DFT results

crystal	system	method	remark	NQCC C_Q for ¹⁷O [MHz]
InGaZnO4 in a low-density amorphous state at 4.75 g/cm³	O atom (bonded to 1 In and 2 Ga; 3.35 Å from the defect) at an O vacancy (charge 0; the missing O was bonded to 2 In, 1 Ga and 1 Zn; nearest metals Zn at 1.8 Å, Ga at 1.9 Å, In at 2.6 Å, In at 2.6 Å and Ga at 3.3 Å)	HSE06 on r²SCAN geometries	such values missed their lab check; a learned potential made the glass	3.31